Computed values

Within r²SCAN+rVV10, wurtzite-derived orthorhombic ZnSnN2 in Pna21, No. 33 is found to have a formation energy of -0.15 eV per atom.
NaYP2O7 in P21, No. 4 was studied in r2SCAN, where its formation energy equals -2.87 eV per atom.
Ag2Cd5In4Se12 in I-4, No. 82 was studied in r²SCAN+rVV10, where its formation energy equals -0.64 eV per atom.
Within r²SCAN+rVV10, SrZrV2O8 in C2/m, No. 12 is found to have a formation energy of -3.08 eV per atom.
Within r2SCAN, CsHgS in I4/mmm, No. 139 is found to have a formation energy of -0.80 eV per atom.
Ga2S3 in Cmc21 was studied in r²SCAN+rVV10, where its formation energy equals -0.78 eV per atom. As measured, Ga2S3 (Cc) has a formation enthalpy of -516.3 kJ/mol (298 K).
Within r2SCAN, PaRh2P2 in P-3m1 is found to have a formation energy of -1.11 eV per atom.
Within r2SCAN, SrNi2Si in Pmmn, No. 59 is found to have a formation energy of -0.51 eV per atom.
Within r2SCAN, Zr3Fe8Si in R-3m, No. 166 is found to have a formation energy of -0.24 eV per atom.
Within r²SCAN+rVV10, LuAl in Pbcm, No. 57 is found to have a formation energy of -0.45 eV per atom.
Within r²SCAN+rVV10, SiOS in Cmc21 is found to have a formation energy of -1.86 eV per atom.
Within r²SCAN+rVV10, LiMg2CoO4 in Cmmm, No. 65 is found to have a formation energy of -2.40 eV per atom.
Within PBEsol, Zr2B in P-3m1 is found to have a formation energy of -0.50 eV per atom.
LiCu5I6 in P3m1, No. 156 was studied in r²SCAN+D4, where its formation energy equals -0.36 eV per atom.
Within r2SCAN, Zr3CON in Imm2, No. 44 is found to have a formation energy of -1.94 eV per atom.
VO(OH)2 in Amm2, No. 38 was studied in r²SCAN+rVV10, where its formation energy equals -1.87 eV per atom.
SrAgPb in P-6m2, No. 187 was studied in r2SCAN, where its formation energy equals -0.49 eV per atom.
Within r²SCAN+rVV10, Rb2AgNbSe4 in Fddd, No. 70 is found to have a formation energy of -1.08 eV per atom.
chalcopyrite MgSnP2 was studied in r2SCAN, where its formation energy equals -0.41 eV per atom.
Within r2SCAN, Li3YF6 in R3, No. 146 (NM calculation) is found to have a formation energy of -3.61 eV per atom.
Within r2SCAN, K2TaO3(OH) in Cm, No. 8 is found to have a formation energy of -2.36 eV per atom.
NaHg in Cmmm, No. 65 was studied in PBEsol, where its formation energy equals -0.24 eV per atom. Experimentally, NaHg (phase not stated) has a formation enthalpy of -11.3 kcal/mol (298 K).
Within vdW-DF3-opt2, NaSnTe in P-3m1 is found to have a formation energy of -0.42 eV per atom.
AgHg2SbF6 in P-31m was studied in r²SCAN+rVV10, where its formation energy equals -1.82 eV per atom.